Relaxed structures from a DFT study of an O vacancy near the interface of HfO2 on GaN(0001)

They can include metastable forms and reference structures, such as a clean host or a free molecule. Learned potentials proposed many of the starting structures, and made any amorphous part.

A periodic cell (Ga75H4Hf36N75O72, charge +1, net moment 1 μB), relaxed in HSE06:
262
Lattice="11.4785 0 0 -0.4415 11.47 0 0.3635 -0.1144 23.3649" pbc="T T T"
N 6.718 0.452 0.105
N 8.97 2.633 0.149
N 5.774 3.445 0.115
N 2.547 4.055 0.103
N 10.245 7.892 0.084
N 0.982 10.28 0.09
N 0.587 1.685 0.198
N 10.993 4.744 0.178
N 4.838 6.447 0.203
N 6.975 8.665 0.227
N 4.132 9.381 0.213
N 8.003 5.664 0.295
N 1.811 7.058 0.253
N 9.332 10.97 0.295
N 3.662 1.036 0.372
Ga 0.522 8.465 0.731
Ga 8.809 9.111 0.68
Ga 8.484 0.877 0.815
Ga 7.551 3.821 0.818
Ga 4.364 4.622 0.75
Ga 9.831 6.131 0.827
Ga 5.819 10.11 0.849
Ga 2.785 10.648 0.768
Ga 5.393 1.68 0.873
Ga 2.246 2.257 0.928
Ga 10.742 2.957 0.882
Ga 1.233 5.284 0.884
Ga -0.335 11.464 0.938
Ga 6.626 6.891 0.973
Ga 3.532 7.677 0.971
N 4.425 4.622 2.743
N 0.49 8.445 2.718
N 8.868 9.184 2.7
N 0.055 -0.003 2.848
N 8.457 0.805 2.766
N 5.37 1.59 2.805
N 2.263 2.312 2.85
N 10.665 3.051 2.832
N 7.564 3.858 2.778
N 1.339 5.358 2.817
N 9.765 6.143 2.783
N 5.804 10.024 2.799
N 2.71 10.719 2.753
N 6.651 6.9 2.869
N 3.557 7.679 2.874
Ga 6.698 0.319 3.43
Ga 3.602 1.026 3.408
Ga 8.886 2.577 3.428
Ga 5.782 3.382 3.405
Ga 2.687 4.107 3.435
Ga 11.059 4.849 3.445
Ga 8.009 5.634 3.439
Ga 4.874 6.383 3.445
Ga 1.769 7.158 3.419
Ga 10.198 7.942 3.377
Ga 7.119 8.719 3.401
Ga 4.039 9.481 3.42
Ga 0.959 10.195 3.417
Ga 9.304 10.954 3.398
Ga 0.493 1.788 3.468
N 10.192 7.934 5.347
N 6.686 0.294 5.372
N 3.588 1.038 5.357
N 0.479 1.806 5.404
N 8.877 2.577 5.387
N 5.789 3.362 5.357
N 2.686 4.113 5.382
N 11.063 4.866 5.397
N 7.994 5.643 5.385
N 4.891 6.405 5.386
N 1.785 7.162 5.371
N 7.113 8.706 5.359
N 4.028 9.465 5.367
N 0.935 10.209 5.371
N 9.309 10.978 5.356
Ga 11.517 0.011 5.988
Ga 8.447 0.788 6.012
Ga 5.355 1.565 5.967
Ga 2.257 2.311 5.973
Ga 10.637 3.086 6.035
Ga 7.556 3.859 6.002
Ga 4.458 4.622 5.991
Ga 1.349 5.382 6.007
Ga 9.754 6.16 6.015
Ga 6.665 6.928 5.994
Ga 3.556 7.686 5.981
Ga 0.466 8.433 6.008
Ga 8.874 9.203 6.007
Ga 5.791 9.977 5.992
Ga 2.701 10.726 5.994
N 11.516 0.025 7.938
N 5.359 1.559 7.909
N 2.253 2.31 7.912
N 4.46 4.625 7.931
N 3.544 7.689 7.934
N 5.779 9.977 7.941
N 2.696 10.726 7.942
N 8.446 0.786 7.972
N 10.641 3.09 8.008
N 7.561 3.863 7.959
N 1.342 5.381 7.967
N 9.742 6.158 7.977
N 6.657 6.94 7.954
N 0.456 8.429 7.964
N 8.874 9.212 7.963
Ga 3.594 1.052 8.519
Ga 5.785 3.337 8.528
Ga 2.687 4.093 8.507
Ga 4.876 6.428 8.536
Ga 0.918 10.222 8.544
Ga 6.665 0.282 8.568
Ga 0.507 1.79 8.571
Ga 8.862 2.569 8.591
Ga 11.053 4.894 8.623
Ga 7.971 5.662 8.589
Ga 1.792 7.167 8.582
Ga 10.168 7.935 8.635
Ga 7.108 8.731 8.6
Ga 4.025 9.456 8.578
Ga 9.333 10.98 8.618
N 3.614 1.057 10.446
N 2.704 4.072 10.439
N 6.668 0.293 10.518
N 0.541 1.789 10.539
N 5.781 3.34 10.466
N 4.841 6.441 10.48
N 4.023 9.456 10.545
N 0.92 10.22 10.479
N 8.851 2.567 10.585
N 11.038 4.896 10.626
N 7.928 5.678 10.555
N 1.77 7.145 10.556
N 10.155 7.934 10.597
N 7.099 8.771 10.55
N 9.358 10.993 10.581
Ga 4.456 4.631 10.99
Ga 2.688 10.756 11.031
Ga 8.426 0.733 11.126
Ga 5.354 1.573 11.139
Ga 2.327 2.305 11.087
Ga 10.667 3.06 11.06
Ga 7.506 3.878 11.078
Ga 1.397 5.31 11.084
Ga 6.6 7.007 11.085
Ga 0.45 8.469 11.098
Ga 11.567 0.002 11.22
Ga 3.527 7.692 11.172
Ga 5.764 10.024 11.217
Ga 9.666 6.183 11.298
Ga 8.856 9.224 11.32
O 4.592 4.571 12.845
O 2.57 10.977 12.832
O 10.647 2.696 12.888
O 1.823 5.173 12.907
O 6.203 7.132 12.904
H 8.795 9.32 12.878
O 8.342 0.678 13.046
O 5.276 1.499 12.951
O 2.458 2.387 13.014
O 7.483 3.856 12.993
O 0.623 8.553 12.97
O 0.385 -0.01 13.085
O 9.308 6.274 13.107
O 3.314 7.818 13.068
O 5.68 10.153 13.101
Hf 8.801 2.564 13.805
Hf 6.211 5.371 13.913
Hf 1.485 6.947 13.873
Hf 0.632 1.766 14.042
Hf 4.004 0.698 14.165
Hf 3.186 4.002 14.162
Hf 4.97 8.444 14.195
Hf 1.315 10.086 14.289
Hf 6.998 11.143 14.58
O 11.451 5.947 14.895
O 4.93 6.541 14.912
O 9.506 3.961 15.039
Hf 9.4 6.058 15.025
O 6.799 9.066 15.003
O 3.366 10.209 14.996
O 2.031 0.634 15.066
O 10.492 1.622 15.313
O 1.486 3.204 15.334
O 2.536 5.703 15.272
O 7.791 1.792 15.433
O 1.467 8.214 15.434
O 5.668 0.342 15.549
O 4.047 2.435 15.526
O 7.4 5.714 15.488
O -0.128 10.102 15.7
O 8.549 10.736 15.879
O 9.568 7.827 16.145
O 4.382 8.436 16.281
Hf 0.856 4.892 16.414
Hf 3.804 6.589 16.623
Hf 10.759 0.067 16.672
Hf 7.882 8.904 16.69
Hf 5.852 2.074 16.819
Hf 9.278 2.983 16.829
Hf 4.289 10.363 16.904
Hf 2.541 2.158 17.128
Hf 0.059 8.474 17.054
O 9.201 5.117 17.166
O 5.064 5.205 17.161
O 6.278 10.107 17.243
O 7.336 3.289 17.419
O 2.529 4.382 17.423
O 0.82 1.189 17.488
O 11.21 3.682 17.546
O 0.263 6.411 17.596
O 3.564 0.45 17.676
Hf 7.098 5.354 17.669
O 7.118 7.392 17.878
O 9.794 1.362 18.003
O 1.712 8.903 18.026
O 10.566 10.059 18.105
O 4.4 2.729 18.223
O 6.069 0.794 18.323
O 3.457 6.703 18.661
O 8.198 9.523 18.736
O 4.393 9.757 18.849
Hf 10.27 5.495 18.883
Hf 3.893 4.68 18.969
Hf 11.476 2.196 19.164
Hf 6.391 10.464 19.249
O 2.053 2.586 19.251
O 5.922 4.802 19.337
O 10.126 7.531 19.277
O 8.296 5.652 19.352
Hf 2.839 8.67 19.583
Hf 4.336 0.994 19.694
O 10.015 3.585 19.66
Hf 7.963 7.592 19.829
Hf 9.695 10.385 19.93
O 11.412 0.514 20.312
O 8.38 0.096 20.424
O 2.499 10.535 20.394
O 1.833 4.964 20.497
O 6.411 8.831 20.459
O 5.585 2.392 20.726
O 5.744 -0.042 20.766
O 1.427 7.591 20.831
O 11.344 9.713 21.014
O 4.132 4.642 21.101
O 10.329 5.741 21.118
O 4.011 7.696 21.103
O 9.071 8.78 21.139
Hf 6.234 4.368 21.229
O 2.962 1.399 21.27
O 11.692 2.866 21.251
O 7.969 3.27 21.319
Hf 10.886 7.733 21.279
O 6.892 6.446 21.36
Hf 7.134 1.273 21.499
Hf 2.135 3.235 21.467
Hf 1.091 11.234 21.52
Hf 9.996 3.834 21.707
Hf 2.756 6.306 21.682
Hf 5.746 7.994 22.126
H 9.733 10.914 22.647
H 3.976 1.016 22.722
H 8.231 5.788 22.674

A periodic cell (Ga75H4Hf36N75O72), relaxed in HSE06:
262
Lattice="11.4785 0 0 -0.4415 11.47 0 0.3635 -0.1144 23.3649" pbc="T T T"
N 6.717 0.423 0.091
N 8.941 2.601 0.081
N 5.778 3.374 0.083
N 2.563 3.977 0.116
N 4.893 6.381 0.112
N 1.834 7.028 0.146
N 10.248 7.876 0.104
N 0.991 10.255 0.121
N 0.568 1.59 0.183
N 10.972 4.724 0.153
N 6.995 8.637 0.211
N 4.164 9.346 0.219
N 8.007 5.639 0.273
N 9.327 10.927 0.338
N 3.661 0.979 0.359
Ga 4.368 4.567 0.722
Ga 0.555 8.431 0.709
Ga 8.813 9.079 0.731
Ga 8.481 0.845 0.793
Ga 10.726 2.911 0.816
Ga 7.546 3.789 0.783
Ga 1.258 5.263 0.802
Ga 9.832 6.111 0.83
Ga 5.837 10.078 0.848
Ga 2.795 10.595 0.766
Ga 5.386 1.623 0.875
Ga 2.243 2.203 0.898
Ga 6.627 6.861 0.945
Ga 3.556 7.606 0.889
Ga -0.338 11.387 0.992
N 4.443 4.572 2.719
N 0.513 8.39 2.711
N 8.882 9.132 2.729
N 8.468 0.761 2.757
N 5.377 1.538 2.805
N 2.268 2.254 2.832
N 10.676 3 2.787
N 7.574 3.813 2.756
N 1.356 5.315 2.764
N 9.777 6.099 2.783
N 6.664 6.853 2.849
N 3.578 7.616 2.817
N 5.826 9.973 2.8
N 2.73 10.664 2.76
N -0.375 11.413 2.887
Ga 6.711 0.271 3.429
Ga 3.608 0.975 3.408
Ga 8.902 2.534 3.411
Ga 5.796 3.333 3.394
Ga 2.695 4.056 3.403
Ga 11.084 4.798 3.411
Ga 8.019 5.586 3.43
Ga 4.887 6.331 3.429
Ga 1.797 7.101 3.399
Ga 10.225 7.892 3.385
Ga 7.13 8.662 3.413
Ga 4.057 9.414 3.403
Ga 0.982 10.136 3.426
Ga 9.309 10.909 3.413
Ga 0.503 1.746 3.463
N 5.806 3.305 5.35
N 6.704 0.234 5.371
N 3.604 0.983 5.359
N 0.499 1.756 5.403
N 8.901 2.523 5.375
N 2.707 4.059 5.362
N 11.093 4.812 5.375
N 8.014 5.587 5.381
N 4.911 6.347 5.375
N 1.815 7.105 5.363
N 10.219 7.879 5.356
N 7.133 8.642 5.369
N 4.048 9.398 5.361
N 0.956 10.151 5.38
N 9.326 10.92 5.367
Ga 8.465 0.732 6.012
Ga 5.373 1.507 5.968
Ga 2.278 2.263 5.981
Ga 10.662 3.038 6.033
Ga 7.575 3.8 5.996
Ga 4.475 4.566 5.992
Ga 1.378 5.325 6.009
Ga 9.783 6.099 6.012
Ga 6.68 6.864 6.006
Ga 3.582 7.622 5.998
Ga 0.497 8.374 6.018
Ga 8.894 9.143 6.021
Ga 5.81 9.914 5.998
Ga 2.724 10.667 5.996
Ga 11.097 11.429 5.994
N 11.54 -0.027 7.946
N 5.386 1.487 7.908
N 2.284 2.26 7.926
N 7.585 3.791 7.949
N 4.487 4.562 7.935
N 5.805 9.903 7.947
N 2.72 10.665 7.943
N 8.47 0.715 7.965
N 10.675 3.041 8.006
N 1.383 5.324 7.976
N 9.78 6.093 7.976
N 6.677 6.867 7.967
N 3.579 7.617 7.96
N 0.49 8.371 7.977
N 8.896 9.146 7.979
Ga 3.621 0.989 8.533
Ga 5.805 3.266 8.534
Ga 2.726 4.039 8.55
Ga 6.692 0.208 8.579
Ga 0.536 1.74 8.588
Ga 8.896 2.497 8.575
Ga 11.101 4.84 8.645
Ga 8.005 5.588 8.58
Ga 4.906 6.347 8.591
Ga 1.822 7.109 8.613
Ga 10.199 7.873 8.645
Ga 7.129 8.655 8.628
Ga 4.047 9.398 8.593
Ga 0.943 10.171 8.563
Ga 9.358 10.919 8.633
N 6.702 0.192 10.524
N 3.647 0.988 10.457
N 8.897 2.474 10.545
N 5.811 3.245 10.463
N 2.76 4.019 10.486
N 7.98 5.58 10.531
N 4.036 9.403 10.55
N 0.936 10.182 10.498
N 0.57 1.75 10.558
N 4.879 6.345 10.555
N 1.804 7.103 10.596
N 10.191 7.869 10.604
N 7.119 8.669 10.581
N 9.384 10.925 10.596
N 11.112 4.848 10.659
Ga 7.551 3.772 11.034
Ga 8.447 0.658 11.15
Ga 2.373 2.245 11.121
Ga 10.681 3.015 11.062
Ga 4.516 4.521 11.119
Ga 6.665 6.888 11.133
Ga 0.473 8.434 11.126
Ga 2.708 10.7 11.078
Ga 5.396 1.478 11.158
Ga 1.482 5.265 11.171
Ga 3.571 7.645 11.196
Ga 11.584 -0.03 11.253
Ga 9.703 6.111 11.299
Ga 8.883 9.15 11.334
Ga 5.777 9.93 11.261
O 10.611 2.759 12.906
O 7.531 3.659 12.907
O 4.8 4.243 12.946
H 8.857 9.243 12.889
O 2.514 10.97 12.868
O 5.366 1.249 12.961
O 2.518 2.301 13.011
O 2.098 5.264 12.971
O 6.387 6.905 12.976
O 0.639 8.601 12.999
O 0.345 0.075 13.122
O 8.311 0.591 13.072
O 9.244 6.239 13.072
O 3.406 7.863 13.084
O 5.667 9.919 13.129
Hf 8.825 2.445 13.883
Hf 1.564 7.02 13.888
Hf 0.722 1.938 13.977
Hf 6.454 5.08 14.014
Hf 3.896 0.804 14.145
Hf 5.147 8.039 14.199
Hf 1.213 10.183 14.337
Hf 3.493 4.359 14.481
Hf 6.857 11.084 14.583
O 11.442 5.979 14.691
O 4.749 6.059 14.651
O 9.078 4.074 15.009
Hf 9.433 6.177 15.005
O 6.828 8.991 15.006
O 1.853 0.792 15.164
O 1.532 3.397 15.212
O 3.058 10.458 15.185
O 10.456 1.833 15.357
O 2.429 5.934 15.444
O 5.557 0.367 15.521
O 7.7 1.732 15.467
O 4.009 2.488 15.502
O 1.437 8.274 15.492
O 7.414 6.095 15.55
O 11.294 10.15 15.789
O 8.533 10.784 15.853
O 4.28 8.4 16.13
O 9.659 7.935 16.218
Hf 0.706 4.943 16.316
Hf 5.965 2.246 16.632
Hf 10.736 0.205 16.67
Hf 7.875 8.967 16.68
Hf 9.365 3.16 16.865
O 9.954 5.264 16.871
Hf 4.189 10.411 16.86
Hf 2.966 7.157 17.015
Hf 2.507 2.216 17.058
Hf -0.017 8.589 17.166
O 6.228 10.193 17.156
O 2.455 4.355 17.334
O 4.654 5.887 17.321
O 7.457 3.532 17.399
Hf 6.677 5.525 17.453
O 0.687 6.582 17.522
O 0.84 1.198 17.572
O 11.379 3.59 17.569
O 3.536 0.524 17.726
O 6.96 7.546 17.864
O 2.024 8.897 17.886
O 9.784 1.465 18.015
O 4.403 2.832 18.12
O 10.611 10.205 18.178
O 6.106 0.954 18.324
O 8.192 9.628 18.694
Hf 3.828 4.741 18.799
O 8.393 5.809 18.844
Hf 10.371 5.655 18.851
O 4.411 9.868 18.856
O 3.054 6.721 19.076
O 10.387 7.676 19.121
Hf 11.509 2.285 19.19
Hf 6.372 10.603 19.175
O 2.082 2.794 19.321
O 5.858 4.851 19.258
Hf 4.358 1.176 19.609
O 10.074 3.756 19.628
Hf 7.921 7.624 19.713
Hf 2.849 8.936 19.728
Hf 9.65 10.506 19.957
O 11.417 0.577 20.295
O 8.368 0.204 20.443
O 6.432 8.931 20.43
O 2.341 10.7 20.403
O 5.73 0.092 20.739
O 5.564 2.527 20.701
O 1.333 5.135 20.803
O 1.341 7.902 20.851
O 3.886 4.712 20.952
O 9.035 8.77 21.009
O 10.061 5.924 21.072
O 3.997 7.931 21.132
Hf 6.151 4.432 21.168
O 6.89 6.482 21.174
O 2.95 1.504 21.299
O 11.648 2.853 21.291
O 7.935 3.445 21.28
Hf 10.832 7.852 21.311
O 11.154 9.888 21.257
Hf 2.117 3.355 21.436
Hf 2.628 6.448 21.435
Hf 7.106 1.371 21.516
Hf 1.44 -0.041 21.622
Hf 9.993 3.952 21.672
Hf 5.781 8.035 22.059
H 8.269 5.764 22.649
H 3.978 0.972 22.708
H 9.797 10.806 22.694

A periodic cell (Ga75H4Hf36N75O72), relaxed in HSE06:
262
Lattice="11.4785 0 0 -0.4415 11.47 0 0.3635 -0.1144 23.3649" pbc="T T T"
N 6.704 0.431 0.092
N 8.939 2.608 0.112
N 5.762 3.393 0.093
N 2.555 3.997 0.105
N 10.236 7.883 0.099
N 0.981 10.264 0.104
N 0.565 1.61 0.186
N 10.965 4.723 0.182
N 4.852 6.409 0.156
N 1.817 7.037 0.177
N 6.973 8.65 0.227
N 4.138 9.36 0.232
N 7.993 5.647 0.286
N 9.319 10.938 0.324
N 3.652 0.995 0.361
Ga 4.356 4.585 0.726
Ga 0.533 8.443 0.709
Ga 8.799 9.088 0.712
Ga 8.47 0.851 0.797
Ga 10.724 2.915 0.841
Ga 7.532 3.797 0.793
Ga 1.244 5.262 0.818
Ga 9.822 6.118 0.83
Ga 2.777 10.614 0.77
Ga 5.377 1.641 0.874
Ga 2.236 2.221 0.896
Ga 3.533 7.626 0.926
Ga 5.82 10.091 0.856
Ga 6.609 6.871 0.95
Ga -0.345 11.405 0.972
N 4.433 4.584 2.728
N 0.501 8.404 2.711
N 8.872 9.145 2.721
N 8.459 0.769 2.76
N 5.369 1.551 2.806
N 2.261 2.269 2.833
N 10.669 3.008 2.806
N 7.566 3.824 2.765
N 1.348 5.325 2.776
N 9.768 6.111 2.786
N 3.564 7.634 2.844
N 5.813 9.987 2.807
N 2.717 10.68 2.761
N 6.654 6.864 2.856
N -0.383 11.425 2.874
Ga 6.702 0.283 3.431
Ga 3.6 0.99 3.407
Ga 8.893 2.543 3.414
Ga 5.786 3.345 3.397
Ga 2.688 4.069 3.41
Ga 11.074 4.809 3.417
Ga 8.011 5.598 3.431
Ga 4.878 6.343 3.434
Ga 1.781 7.114 3.406
Ga 10.212 7.905 3.381
Ga 7.122 8.675 3.408
Ga 4.045 9.433 3.411
Ga 0.97 10.15 3.423
Ga 9.303 10.919 3.407
Ga 0.499 1.753 3.464
N 6.7 0.247 5.373
N 3.601 0.995 5.358
N 0.496 1.765 5.404
N 8.896 2.534 5.378
N 5.801 3.317 5.353
N 2.702 4.07 5.367
N 11.087 4.823 5.38
N 8.01 5.599 5.383
N 4.906 6.359 5.381
N 1.805 7.117 5.367
N 10.213 7.891 5.354
N 7.129 8.655 5.367
N 4.043 9.413 5.366
N 0.95 10.163 5.378
N 9.323 10.932 5.363
Ga 8.463 0.744 6.009
Ga 5.369 1.519 5.968
Ga 2.275 2.273 5.978
Ga 10.658 3.047 6.032
Ga 7.572 3.812 5.994
Ga 4.47 4.577 5.993
Ga 1.372 5.337 6.008
Ga 9.778 6.112 6.011
Ga 6.677 6.876 6.003
Ga 3.575 7.635 5.993
Ga 0.489 8.386 6.016
Ga 8.89 9.155 6.015
Ga 5.806 9.927 5.994
Ga 2.718 10.681 5.994
Ga 11.092 11.439 5.992
N 11.541 -0.019 7.944
N 5.386 1.501 7.91
N 2.284 2.27 7.92
N 7.587 3.805 7.948
N 4.485 4.572 7.938
N 5.805 9.916 7.943
N 2.719 10.677 7.941
N 8.472 0.729 7.963
N 10.675 3.051 8.007
N 1.38 5.336 7.973
N 9.779 6.107 7.976
N 6.679 6.876 7.965
N 3.575 7.631 7.953
N 0.488 8.381 7.975
N 8.897 9.159 7.973
Ga 3.62 1.001 8.529
Ga 5.811 3.28 8.532
Ga 2.719 4.048 8.542
Ga 6.695 0.221 8.57
Ga 0.539 1.747 8.581
Ga 8.895 2.51 8.574
Ga 11.099 4.854 8.64
Ga 8.007 5.599 8.58
Ga 4.902 6.362 8.576
Ga 1.821 7.12 8.609
Ga 10.199 7.886 8.643
Ga 7.131 8.667 8.615
Ga 4.047 9.408 8.584
Ga 0.943 10.178 8.559
Ga 9.359 10.931 8.627
N 6.711 0.206 10.517
N 3.65 0.999 10.452
N 0.58 1.753 10.546
N 8.899 2.49 10.549
N 5.824 3.264 10.463
N 2.749 4.027 10.478
N 7.989 5.593 10.536
N 4.875 6.362 10.536
N 4.044 9.411 10.541
N 0.945 10.184 10.493
N 1.806 7.111 10.59
N 10.194 7.885 10.604
N 7.125 8.68 10.566
N 9.389 10.938 10.591
N 11.11 4.861 10.652
Ga 10.695 3.023 11.041
Ga 8.455 0.674 11.143
Ga 5.401 1.494 11.138
Ga 2.378 2.256 11.125
Ga 7.562 3.79 11.053
Ga 4.505 4.538 11.079
Ga 6.663 6.898 11.104
Ga 0.479 8.438 11.131
Ga 2.714 10.707 11.064
Ga 11.594 -0.027 11.241
Ga 1.476 5.276 11.17
Ga 3.567 7.656 11.195
Ga 5.785 9.94 11.231
Ga 9.712 6.128 11.302
Ga 8.885 9.165 11.326
O 5.382 1.274 12.938
O 10.654 2.743 12.875
O 7.581 3.707 12.946
O 4.742 4.255 12.899
O 6.374 6.903 12.939
H 8.835 9.272 12.881
O 2.557 10.939 12.864
O 2.544 2.291 13.019
O 2.049 5.257 12.983
O 0.646 8.578 13.005
O 0.388 0.048 13.1
O 8.332 0.616 13.073
O 9.311 6.268 13.09
O 3.4 7.878 13.082
O 5.706 9.925 13.109
Hf 8.892 2.462 13.875
Hf 1.55 7.004 13.904
Hf 0.725 1.895 13.981
Hf 6.369 5.068 13.99
Hf 3.919 0.798 14.111
Hf 5.184 8.056 14.152
Hf 1.266 10.168 14.347
Hf 3.499 4.325 14.476
Hf 6.909 11.032 14.541
O 4.692 6.1 14.63
O 11.446 5.986 14.82
O 9.379 4.043 15.027
Hf 9.405 6.136 15.016
O 6.904 8.966 14.977
O 1.868 0.742 15.153
O 1.539 3.344 15.242
O 3.127 10.48 15.204
O 10.488 1.721 15.283
O 5.652 0.392 15.464
O 7.799 1.853 15.528
O 3.998 2.44 15.512
O 2.446 5.924 15.49
O 7.36 5.998 15.473
O 1.499 8.272 15.486
O 11.304 10.112 15.758
O 8.555 10.79 15.83
O 4.409 8.478 16.097
O 9.657 7.902 16.178
Hf 0.791 4.907 16.355
Hf 10.754 0.18 16.638
Hf 5.912 2.243 16.589
Hf 7.928 8.978 16.687
Hf 9.205 3.084 16.859
Hf 3.215 7.174 16.927
Hf 4.274 10.505 16.877
Hf 2.523 2.182 17.07
O 9.175 5.251 17.106
Hf -0.003 8.539 17.127
O 6.288 10.159 17.149
O 4.797 5.869 17.288
O 2.465 4.318 17.365
O 0.781 1.302 17.514
O 7.325 3.414 17.495
O 11.135 3.762 17.548
Hf 6.946 5.497 17.553
O 0.311 6.468 17.565
O 3.465 0.481 17.755
O 7.127 7.514 17.874
O 1.967 8.752 17.876
O 9.766 1.429 17.992
O 4.398 2.807 18.12
O 5.969 0.809 18.216
O 10.63 10.153 18.152
O 8.2 9.649 18.718
Hf 3.907 4.781 18.778
Hf 10.21 5.581 18.844
O 4.414 9.747 18.795
O 3.102 6.706 18.969
Hf 11.454 2.299 19.173
O 8.233 5.74 19.248
O 10.161 7.627 19.207
Hf 6.366 10.568 19.182
O 2.016 2.754 19.311
O 5.888 4.838 19.252
Hf 4.332 1.164 19.624
O 10.009 3.698 19.676
Hf 2.827 8.867 19.689
Hf 7.938 7.663 19.797
Hf 9.665 10.5 19.945
O 11.416 0.588 20.268
O 8.354 0.21 20.426
O 2.377 10.666 20.369
O 6.416 8.94 20.455
O 5.717 0.076 20.707
O 5.575 2.509 20.677
O 1.387 5.116 20.829
O 1.344 7.828 20.835
O 3.932 4.717 20.932
O 10.127 5.873 21.132
O 3.981 7.897 21.109
O 9.035 8.837 21.105
Hf 6.178 4.438 21.153
O 11.222 9.857 21.162
O 2.957 1.48 21.281
O 11.641 2.85 21.291
O 7.925 3.4 21.314
O 6.835 6.503 21.278
Hf 10.824 7.82 21.293
Hf 2.101 3.338 21.418
Hf 7.099 1.361 21.51
Hf 2.65 6.42 21.509
Hf 1.463 -0.077 21.578
Hf 9.987 3.924 21.712
Hf 5.742 8.046 22.089
H 3.968 0.984 22.709
H 8.25 5.77 22.662
H 9.765 10.827 22.678
